r2SCAN+rVV10 shifted to the HSE06 gap gives Cs3CaPb2Cl9 in P-3m1 an onset of direct absorption at 1 per μm of 4.31 eV, a theoretical onset above band gap of 0.07 eV, an onset of direct absorption at 10 per μm of 4.58 eV, a direct absorption at 589 nm of 0.00 per μm and an efficiency of an ideal solar cell 0.5 μm thick by direct absorption of 0.0 %.